Simulation summary

rev-vdW-DF2 run on Al1 C2 Ge1 Nb4 (space group P-6m2, No. 187), Ar_i[0], 32-atom supercell, elemental reference states (remark: doubtful: it includes the strain energy of another functional's geometry) finished: formation energy = 7.31 eV
r²SCAN run on La5GaAl2 (space group I4/mcm), neutral La vacancy (6-fold site), 32-atom cell, from the pure elements finished: formation energy = 1.50 eV
N12 run on Ag3 Cu2 La2 (space group C2/m, No. 12), Va_La[0], 28-atom supercell, elemental reference states (remark: doubtful: it includes the strain energy of another functional's geometry) finished: formation energy = 2.76 eV
DFT-LDA run on As7 Ga8 P1 (space group Fmm2, No. 42), As_Ga[0] (site 2 of 4), 32-atom supercell, elemental reference states (remark: doubtful: it includes the strain energy of another functional's geometry) finished: formation energy = 2.03 eV
GGA-PBEsol run on C2 Ga1 Hf4 Se1 (space group P-6m2, No. 187), Va_C[0], 32-atom supercell, elemental reference states finished: formation energy = 3.37 eV
HSE run on Ca5 Ge3 (space group I4/mcm, No. 140), He_i[0], Ge-rich case, periodic cell with 32 atoms (remark: doubtful: it includes the strain energy of another functional's geometry) finished: formation energy = 0.48 eV
DFT-LDA run on Ag1 F4 Na1 O4 V2 (space group P2/c, No. 13), Cu_i[0], 48-atom supercell, elemental reference states (remark: doubtful: it includes the strain energy of another functional's geometry) finished: formation energy = 1.26 eV
DFT-LDA run on Na2AgTlF6 (space group R3), neutral Tl-on-Ag antisite, 40-atom cell, from the pure elements (remark: doubtful: it includes the strain energy of another functional's geometry) finished: formation energy = -1.91 eV
GGA-PBEsol run on Cd3 S4 Te2 Zn3 (space group Cm, No. 8), Va_Zn[0] (site 1 of 3), 36-atom supercell, elemental reference states finished: formation energy = 1.71 eV
r2SCAN+rVV10 run on As1 Ga5 In1 P5 (space group Cm, No. 8), As_i[0], 36-atom supercell, elemental reference states finished: formation energy = 3.34 eV
r²SCAN run on Cd1 Pb4 S1 Te4 (space group C2/m, No. 12), Va_Pb[0] (next to 6 Te), 30-atom supercell, elemental reference states finished: formation energy = 2.08 eV
GGA-PBEsol run on C1 La3 Tl1 (space group Pm-3m, No. 221), Va_La[0], 35-atom supercell, elemental reference states finished: formation energy = 2.05 eV
MS1 run on O8 Si2 Sn1 Zn2 (space group C2/m, No. 12), H_i[0], 26-atom supercell, elemental reference states (remark: doubtful: it includes the strain energy of another functional's geometry) finished: formation energy = 1.18 eV
PET-OMat-S (machine-learned potential) run on Fe14CoSi (space group Cmmm), neutral Fe vacancy (site 3 of 6), 32-atom cell, from the pure elements finished: formation energy = 2.25 eV
r²SCAN run on As5 Ga1 In6 Sb2 (space group Cm, No. 8), As_In[0] (site 5 of 6), 42-atom supercell, elemental reference states finished: formation energy = 2.08 eV
SevenNet-0 (machine-learned potential) run on Mg3RhCu2 (space group P-3m1), neutral O interstitial, 36-atom cell, from the pure elements finished: formation energy = -1.54 eV